Calculated properties

Calculations on an O atom (bonded to 2 In, 1 Ga and 1 Zn; 2.61 Å from the defect) at an O vacancy holding two H (charge 0; as two H on metals; the missing O was bonded to 3 In and 1 Zn; nearest metals Zn at 1.9 Å, In at 2.2 Å, In at 2.2 Å, In at 2.3 Å and Zn at 3.0 Å) in amorphous InGaZnO4 with r2SCAN meta-GGA (remark: such values missed their lab check; a learned potential made the glass) yield a ¹⁷O quadrupole coupling constant (C_Q) of 1.63 MHz and a quadrupolar asymmetry parameter ηQ of 0.11.